Within DFT (PBEsol), Zn₃CaSe₃Te (R3m, No. 160) is found to have a lowest ω_opt(Γ) (< 0 if imaginary) of 12.18 cm^-1.

Within PBEsol+DMFT, AgPd₂RhMg₄ (R3̄m, No. 166) (-1.5% (112̄0) biaxial strain) is found to have a largest long-lived d-shell local moment in the paramagnetic state of 0.044 Bohr magnetons, a largest unscreened (instantaneous) d-shell local moment of 0.868 Bohr magnetons and a m*/m_band of 1.018.